Computed values

[r2SCAN meta-GGA] Al4Gd5Mg (space group P4/mmm): surface energy of the most stable facet and termination = 0.84 J m⁻², work function Φ for the most stable facet and termination = 3.23 eV
[r2SCAN meta-GGA] Ge3Th5 (space group P63/mcm): surface energy of the most stable facet and termination = 1.10 J m⁻², work function Φ for the most stable facet and termination = 3.23 eV
[r2SCAN meta-GGA] RuSc2Si2 (space group C2/m): surface energy of the most stable facet and termination = 1.30 J m⁻², work function Φ for the most stable facet and termination = 3.24 eV
[DFT (PBEsol)] BaNbO6SrZr (space group F-43m): surface energy of the most stable facet and termination = 0.53 J m⁻², work function Φ for the most stable facet and termination = 1.41 eV
[r2SCAN+rVV10] MoRu3Y2 (space group R-3m): surface energy of the most stable facet and termination = 1.66 J m⁻²
[r2SCAN+rVV10] SbSc2Te (space group R-3m): surface energy of the most stable facet and termination = 0.65 J m⁻², work function Φ for the most stable facet and termination = 3.55 eV
[r2SCAN meta-GGA] N4Sc5 (space group R-3m): surface energy of the most stable facet and termination = 1.60 J m⁻², work function Φ for the most stable facet and termination = 4.54 eV
[r2SCAN+rVV10] N4Sc3Zr (space group Cmmm): surface energy of the most stable facet and termination = 1.68 J m⁻²
[r2SCAN meta-GGA] BiSc2Te (space group P63/mmc): surface energy of the most stable facet and termination = 0.63 J m⁻²
[r2SCAN meta-GGA] ReScSi (space group Pnma): surface energy of the most stable facet and termination = 1.75 J m⁻²
[r2SCAN+rVV10] GeTeZr2 (space group R3m): surface energy of the most stable facet and termination = 1.30 J m⁻², work function Φ for the most stable facet and termination = 4.97 eV
[r2SCAN meta-GGA] Mo2NbRe (space group Immm): surface energy of the most stable facet and termination = 2.89 J m⁻², work function Φ for the most stable facet and termination = 4.58 eV